Calculations on Au on Ti's site in amorphous Ti42C17N41 (mean over sites) with PBEsol on r²SCAN geometries (remark: not checked against measurements; a learned potential made the glass; some hops differ from the host atom's; some hops don't start from their lowest state; sites were chosen for an easy hop of the host's atom) yield a binding energy to a neighbouring Ti vacancy (positive if they attract) of 0.39 eV.
With HISS, we obtain for interstitial O near the a-HfO$_{2}$/a-In$_{3}$GaZn$_{2}$O$_{8}$ interface (1.8 Å into the amorphous In3GaZn2O8 from interface 1, bonded to 1 Hf + 1 O at charge +2, bonded to 1 Hf + 2 Zn at charge -2) (remark: one site in one model; a metastable level in HSE06; its depth differs with its charge; the same calculation in HSE06 missed its lab check) a transition level above valence band of amorphous In3GaZn2O8 (-1/-2) of 1.74 eV.
With LAK on r²SCAN geometries, we obtain for an O atom (neighbours Ga at 1.90 Å (which has 5 O), In at 2.04 Å (5 O), In at 2.15 Å (6 O), Zn at 2.36 Å (4 O); 2.34 Å from the defect) at interstitial H (charge -1; as H on metal; nearest metals Zn at 1.6 Å, Zn at 1.7 Å, In at 2.9 Å, In at 3.1 Å and Zn at 3.3 Å) in amorphous 2:1:3 indium-gallium-zinc oxide (remark: such values missed their lab check; a learned potential made the glass; usually not the lowest form at this charge; the sign means little, as η is near 1) a quadrupole coupling C_Q of ¹⁷O of 3.94 MHz and a field-gradient asymmetry η of 0.98.
With r²SCAN + T-matrix and Boltzmann transport, we obtain for Er$_\text{Si}$ in β-trisilicon tetranitride (direction-averaged, q = -1, n$_{def}$ = 1e20 cm⁻³, carrier-phonon scattering not included) (remark: this method missed its lab check on dopants that give free carriers; the defect's scattering is probably a little low; this method makes the pure crystal's conductivity far too high) a lattice thermal conductivity at 300 K (with only the defect's force-constant change) of 72.0 W/(m K).
With transition-state theory on r²SCAN+rVV10, we obtain for (cyclopentadienyl)tris(dimethylamido)hafnium adsorbed on a full inhibitor layer of butanal (bound by butanal → C4H7O* + ½ H2; 3.8 per nm²), less one molecule per cell, on Ru(0001) (clean surface) (simulation cell cross-section 1.57 nm²) (remark: not checked against measurements; the inhibitors move aside, over an unknown barrier; with estimated vibrations) a Arrhenius activation energy of molecular desorption (250 °C) of 0.85 eV, a log10 of the prefactor of molecular desorption in s⁻¹ (250 °C) of 19.1, a log10 of the rate constant of molecular desorption in s⁻¹ (150 °C) of 9.0, a log10 of the rate constant of molecular desorption in s⁻¹ (250 °C) of 10.9 and a log10 of the rate constant of molecular desorption in s⁻¹ (350 °C) of 12.2.
With LC-ωPBE-D3(BJ)/SMD//B3LYP-D4, we obtain for the aqueous cleavage of the Ge-F bond of Ge(OH)3-F by H2O2 (keeping its O-O bond) (explicit solvation by 3 further H2O, 1 mol dm⁻³ etchant, by an associative mechanism) (remark: this method missed its lab check; the change with temperature is unreliable) a log10 of the Eyring rate per bond in s⁻¹ (80 °C, 1 mol/L of etchant) of 3.0.
Calculations on IrF$_{5}$_ads on iridium (111) with RPBE//rev-vdW-DF2 (remark: the same calculation in rev-vdW-DF2 missed its lab check on binding energies) yield a harmonic free energy of adsorption at 10 Pa (200 °C) of -0.69 eV, a harmonic free energy of adsorption at 10 Pa (300 °C) of -0.40 eV and a harmonic free energy of adsorption at 10 Pa (400 °C) of -0.11 eV.
Calculations on the I2-type BSF on (0001) in GaN (gallium mononitride) (space group P6$_{3}$mc) (biaxially stretched by 2% in the plane, recurring with a period of 51 Å) with r2SCAN (remark: not checked against measurements) yield a theoretical band gap without the fault of 2.113 eV.
Calculations on Ni$_\text{Si}$ in Si (elemental silicon) (lowest formation energy configuration for each q) with HSE06 (remark: the spin is unsure) yield a change in formation energy at a hydrostatic volume change of -1.5% (charge -2, Fermi level at the valence band top) of -50 meV, a change in formation energy at a hydrostatic volume change of +1.5% (charge -2, Fermi level at the valence band top) of 41 meV, a change in formation energy at -1% strain under uniaxial stress along [110] in the most favourable orientation (charge -2, Fermi level at the valence band top) of -193 meV and a change in formation energy at +1% strain under uniaxial stress along [110] in the most favourable orientation (charge -2, Fermi level at the valence band top) of -122 meV.
Calculations on interstitial H in an Mo(110)-electroded amorphous SiO$_{2}$ stack with an areal O excess of 1.8 nm⁻² (within the electrode, d = 3.8 Å from interface 1, 8.9×10¹³ cm^-2) with LAK (remark: one site in one model) yield a Bader charge of the H atom of -0.63 e.
Calculations on the gas-phase EI fragmentation pathway CH$_{3}$CF$_{2}$CH$_{3}$ + e⁻ → CH$_{3}$CF$_{2}$CH$_{2}$ + H⁺ + 2e⁻ (parent molecule: 2,2-difluoropropane) with PBE0-D3(BJ)//ωB97X-D3(BJ) yield a thermochemical threshold energy at 0 K of 17.93 eV.
Calculations on gaseous AsEt3 (name: triethylarsine) with ωB97M-V//ωB97X-D3(BJ) yield a As 4p share of the orbital emptied by vertical ionization of 61 %, a C 2p share of the orbital emptied by vertical ionization of 15 %, a As 4s share of the orbital emptied by vertical ionization of 12 %, a H 1s share of the orbital emptied by vertical ionization of 10 % and a root-mean-square radius of the orbital emptied by vertical ionization of 1.8 Å.